Computed values

crystal & system & functional & remark & result \\
\hline
reaction Mo((CH3)3CN)2(C2H4)Cl* → Mo((CH3)3CN)2Cl* + C2H4* on Mo(110) & - & harmonic transition-state theory on optB88-vdW//rev-vdW-DF2 & the same calculation in rev-vdW-DF2 missed its lab check on barriers & base-10 logarithm of the forward reaction rate constant in s⁻¹ at 200 °C 11.4; base-10 logarithm of the forward reaction rate constant in s⁻¹ at 300 °C 11.8; base-10 logarithm of the forward reaction rate constant in s⁻¹ at 400 °C 12.0; log₁₀(k_−1/s⁻¹), reverse step, per site with θ = 1 for each reacting adsorbate, T = 300 °C 8.9 \\
reaction CH3C(CH2)C(C)CH2* + O* → CH2C(C)C(CH2)CH2* + OH* on the Ru(10-15) surface & - & harmonic transition-state theory on r2SCAN+rVV10//rev-vdW-DF2 & the same calculation in rev-vdW-DF2 missed its lab check on barriers; the barrier may be too low, as DFT didn't follow the whole path & base-10 logarithm of the per-site forward rate constant in s⁻¹ at 200 °C and unit coverages -4.7; base-10 logarithm of the per-site forward rate constant in s⁻¹ at 300 °C and unit coverages -1.6; base-10 logarithm of the per-site forward rate constant in s⁻¹ at 400 °C and unit coverages 0.5; log₁₀(k_−1/s⁻¹), reverse step, per site with θ = 1 for each reacting adsorbate, T = 300 °C 0.7 \\
the reaction WOF4* + B* → WOF3* + BF* on W(110) & - & harmonic transition-state theory on RPBE//rev-vdW-DF2 & - & base-10 logarithm of the per-site forward rate constant in s⁻¹ at 200 °C and unit coverages 5.0; base-10 logarithm of the per-site forward rate constant in s⁻¹ at 300 °C and unit coverages 6.5; base-10 logarithm of the per-site forward rate constant in s⁻¹ at 400 °C and unit coverages 7.5; log₁₀(k_−1/s⁻¹), reverse step, per site with θ = 1 for each reacting adsorbate, T = 300 °C -6.1 \\
reaction Ir(MeCp)(cod)* → Ir(MeCp)* + cod* on Ir(211) & cod: 1,5-cyclooctadiene & harmonic transition-state theory on optB88-vdW//rev-vdW-DF2 & the same calculation in rev-vdW-DF2 missed its lab check on barriers; DFT didn't follow the whole path; an earlier saddle may be higher & base-10 logarithm of the forward reaction rate constant in s⁻¹ at 200 °C 5.2; base-10 logarithm of the forward reaction rate constant in s⁻¹ at 300 °C 6.7; base-10 logarithm of the forward reaction rate constant in s⁻¹ at 400 °C 7.7; log₁₀(k_−1/s⁻¹), reverse step, per site with θ = 1 for each reacting adsorbate, T = 300 °C -7.4; log10 of the probability of reaction per surface impingement from the gas at 300 °C 0.0 \\
H loss from adsorbed CH2C to give CHC* and H* on β-Mo2N(001) with Mo/N termination & - & harmonic transition-state theory on RPBE//rev-vdW-DF2 & the program warned about an electronic state & base-10 logarithm of the forward reaction rate constant in s⁻¹ at 200 °C 4.7; base-10 logarithm of the forward reaction rate constant in s⁻¹ at 300 °C 6.2; base-10 logarithm of the forward reaction rate constant in s⁻¹ at 400 °C 7.3; log₁₀(k_−1/s⁻¹), reverse step, per site with θ = 1 for each reacting adsorbate, T = 300 °C 9.2 \\
acetylacetonate release RhO(acac)* → RhO* + acac* on rhodium (211) & acac: acetylacetonate & harmonic transition-state theory on r2SCAN+rVV10//rev-vdW-DF2 & the same calculation in rev-vdW-DF2 missed its lab check on barriers; the slab's lower magnetic state isn't used & base-10 logarithm of the forward reaction rate constant in s⁻¹ at 200 °C 8.7; base-10 logarithm of the forward reaction rate constant in s⁻¹ at 300 °C 9.2; base-10 logarithm of the forward reaction rate constant in s⁻¹ at 400 °C 9.6; log₁₀(k_−1/s⁻¹), reverse step, per site with θ = 1 for each reacting adsorbate, T = 300 °C 8.1 \\
Al(iPr-amd)(CH3)* → Al(CH3)* + iPr-amd* on Al/Co-terminated CoAl(110) & iPr-amd: N,N'-diisopropylacetamidinate & harmonic transition-state theory on rev-vdW-DF2 & this method missed its lab check on barriers & base-10 logarithm of the forward reaction rate constant in s⁻¹ at 200 °C 6.6; base-10 logarithm of the forward reaction rate constant in s⁻¹ at 300 °C 7.3; base-10 logarithm of the forward reaction rate constant in s⁻¹ at 400 °C 7.9; log₁₀(k_−1/s⁻¹), reverse step, per site with θ = 1 for each reacting adsorbate, T = 300 °C 6.7 \\
the reaction AlH(N(CH3)2)* → AlH* + N(CH3)2* on Al-terminated Al3Ti(110) & - & harmonic transition-state theory on rev-vdW-DF2 & this method missed its lab check on barriers & base-10 logarithm of the forward reaction rate constant in s⁻¹ at 200 °C 4.8; base-10 logarithm of the forward reaction rate constant in s⁻¹ at 300 °C 6.3; base-10 logarithm of the forward reaction rate constant in s⁻¹ at 400 °C 7.4; log₁₀(k_−1/s⁻¹), reverse step, per site with θ = 1 for each reacting adsorbate, T = 300 °C 8.4 \\
the reaction CH2C* → CHC* + H* on Hf/N-terminated HfN(100) & - & harmonic transition-state theory on rev-vdW-DF2 & this method missed its lab check on barriers; the program warned about an electronic state & base-10 logarithm of the forward reaction rate constant in s⁻¹ at 200 °C 10.4; base-10 logarithm of the forward reaction rate constant in s⁻¹ at 300 °C 11.0; base-10 logarithm of the forward reaction rate constant in s⁻¹ at 400 °C 11.3; log₁₀(k_−1/s⁻¹), reverse step, per site with θ = 1 for each reacting adsorbate, T = 300 °C 7.2 \\
decomposition of adsorbed CCHCHCC to adsorbed CHCC and adsorbed CHC on Al/Ni-terminated NiAl(110) & - & harmonic transition-state theory on RPBE//rev-vdW-DF2 & - & base-10 logarithm of the forward reaction rate constant in s⁻¹ at 200 °C -4.8; base-10 logarithm of the forward reaction rate constant in s⁻¹ at 300 °C -1.7; base-10 logarithm of the forward reaction rate constant in s⁻¹ at 400 °C 0.5; log₁₀(k_−1/s⁻¹), reverse step, per site with θ = 1 for each reacting adsorbate, T = 300 °C 7.6 \\
MoO2Br2_ads → MoO2Br_ads + Br_ads on silicon-terminated tetragonal MoSi2(112) & - & harmonic transition-state theory on RPBE//rev-vdW-DF2 & - & base-10 logarithm of the forward reaction rate constant in s⁻¹ at 200 °C 11.5; base-10 logarithm of the forward reaction rate constant in s⁻¹ at 300 °C 11.7; base-10 logarithm of the forward reaction rate constant in s⁻¹ at 400 °C 11.8; log10 of the probability of reaction per surface impingement from the gas at 300 °C 0.0 \\
reaction CH2CH* + O* → C2H2* + OH* on the Ni(111) surface & - & harmonic transition-state theory on r2SCAN+rVV10//rev-vdW-DF2 & the same calculation in rev-vdW-DF2 missed its lab check on barriers & base-10 logarithm of the per-site forward rate constant in s⁻¹ at 200 °C and unit coverages 4.1; base-10 logarithm of the per-site forward rate constant in s⁻¹ at 300 °C and unit coverages 5.7; base-10 logarithm of the per-site forward rate constant in s⁻¹ at 400 °C and unit coverages 6.9; log₁₀(k_−1/s⁻¹), reverse step, per site with θ = 1 for each reacting adsorbate, T = 300 °C 0.1 \\
reaction Ta((CH3)3CN)(N(CH3)2)2* → Ta(N(CH3)2)2* + (CH3)3CN* on Al-terminated Al3Ta(110) & - & harmonic transition-state theory on optB88-vdW//rev-vdW-DF2 & the same calculation in rev-vdW-DF2 missed its lab check on barriers; the saddle has no imaginary mode on a rigid slab & base-10 logarithm of the forward reaction rate constant in s⁻¹ at 200 °C -0.8; base-10 logarithm of the forward reaction rate constant in s⁻¹ at 300 °C 1.5; base-10 logarithm of the forward reaction rate constant in s⁻¹ at 400 °C 3.0; log₁₀(k_−1/s⁻¹), reverse step, per site with θ = 1 for each reacting adsorbate, T = 300 °C 3.8 \\
the reaction Al(CH3CH(CH2)CH3)(CH2CHCH2)* → Al(CH3CH(CH2)CH3)* + CH2CHCH2* on Al/Rh-terminated RhAl(110) & - & harmonic transition-state theory on r2SCAN+rVV10//rev-vdW-DF2 & the same calculation in rev-vdW-DF2 missed its lab check on barriers & base-10 logarithm of the forward reaction rate constant in s⁻¹ at 200 °C 10.6; base-10 logarithm of the forward reaction rate constant in s⁻¹ at 300 °C 10.8; base-10 logarithm of the forward reaction rate constant in s⁻¹ at 400 °C 11.0; log₁₀(k_−1/s⁻¹), reverse step, per site with θ = 1 for each reacting adsorbate, T = 300 °C 6.9 \\
H transfer from adsorbed SiH4 to the Ni/Si-terminated NiSi(010) surface (unit cell with b < a < c) to give SiH3* and H* & - & harmonic transition-state theory on r2SCAN+rVV10//rev-vdW-DF2 & the same calculation in rev-vdW-DF2 missed its lab check on barriers & base-10 logarithm of the forward reaction rate constant in s⁻¹ at 200 °C 11.6; base-10 logarithm of the forward reaction rate constant in s⁻¹ at 300 °C 11.9; base-10 logarithm of the forward reaction rate constant in s⁻¹ at 400 °C 12.1; log10 of the probability of reaction per surface impingement from the gas at 300 °C 0.0 \\
reaction Co(EtCp)* + O* → Co(cyclo[C(CHCH3)CHCHCHCH])* + OH* on Co(0001) & - & harmonic transition-state theory on RPBE//rev-vdW-DF2 & - & base-10 logarithm of the per-site forward rate constant in s⁻¹ at 200 °C and unit coverages 1.2; base-10 logarithm of the per-site forward rate constant in s⁻¹ at 300 °C and unit coverages 3.3; base-10 logarithm of the per-site forward rate constant in s⁻¹ at 400 °C and unit coverages 4.9; log₁₀(k_−1/s⁻¹), reverse step, per site with θ = 1 for each reacting adsorbate, T = 300 °C 13.1 \\
the reaction PF3* → PF2* + F* on Si-terminated PtSi(011) (axes b < a < c) & - & harmonic transition-state theory on optB88-vdW//rev-vdW-DF2 & the same calculation in rev-vdW-DF2 missed its lab check on barriers & base-10 logarithm of the forward reaction rate constant in s⁻¹ at 200 °C 6.8; base-10 logarithm of the forward reaction rate constant in s⁻¹ at 300 °C 8.0; base-10 logarithm of the forward reaction rate constant in s⁻¹ at 400 °C 8.9; log₁₀(k_−1/s⁻¹), reverse step, per site with θ = 1 for each reacting adsorbate, T = 300 °C -3.5; log10 of the probability of reaction per surface impingement from the gas at 300 °C -5.3 \\
reaction Ti(CH3CH(CH3)O)3(NH3)* → Ti(CH3CH(CH3)OH)(CH3CH(CH3)O)2(NH2)* on N/Ti-terminated TiN(100) & - & harmonic transition-state theory on optB88-vdW//rev-vdW-DF2 & the same calculation in rev-vdW-DF2 missed its lab check on barriers & base-10 logarithm of the forward reaction rate constant in s⁻¹ at 200 °C 4.0; base-10 logarithm of the forward reaction rate constant in s⁻¹ at 300 °C 5.5; base-10 logarithm of the forward reaction rate constant in s⁻¹ at 400 °C 6.6; log₁₀ of the backward rate constant kb (s⁻¹) at 300 °C 10.3 \\
reaction Al(CH3)2Cl2* → Al(CH3)Cl2* + CH3* on Al-terminated γ-TiAl(110) & - & harmonic transition-state theory on optB88-vdW//rev-vdW-DF2 & the same calculation in rev-vdW-DF2 missed its lab check on barriers; no saddle was found on the path & base-10 logarithm of the forward reaction rate constant in s⁻¹ at 200 °C 4.7; base-10 logarithm of the forward reaction rate constant in s⁻¹ at 300 °C 5.9; base-10 logarithm of the forward reaction rate constant in s⁻¹ at 400 °C 6.8; log₁₀(k_−1/s⁻¹), reverse step, per site with θ = 1 for each reacting adsorbate, T = 300 °C 4.6 \\